Calculated properties

Compound & Case & Method & Remark & Result \\
\hline
second transition state for W–O bond cleavage in the WO$_{3}$ cluster model WO$_{2}$(OH)-OWO$_{2}$OH by HF and H$_{3}$O⁺ in aqueous solution & 3 further explicit waters, etchant at 1 mol/L, its parts already together, a path on which the metal first binds the new group; at this point: H transfer & ωB97M-V/SMD//B3LYP-D4 & - & W(central)–O(leaving) Wiberg index 0.67; intrinsic atomic orbital (IAO) charge on the W center 2.12 e; leaving O atom charge (IAO) -0.82 e \\
amorphous InGaZnO$_{4}$ & O atom (neighbours Ga at 1.95 Å (which has 3 O), Ga at 1.96 Å (5 O), In at 2.06 Å (4 O); 2.37 Å from the defect) at an O vacancy (charge 0; the missing O was bonded to 2 In, 1 Ga and 1 Zn; nearest metals Ga at 1.4 Å, In at 2.0 Å, Zn at 2.5 Å, In at 2.7 Å and Zn at 3.2 Å) & LAK with a full core hole on r2SCAN geometries & such values missed their lab check; a learned potential made the glass & E$_{onset}$(with defect) − E$_{onset}$(without defect) for the same atom's O K-edge absorption -1.03 eV; O K-edge XAS spectral centroid relative to that of the same atom in the absence of the defect 0.13 eV \\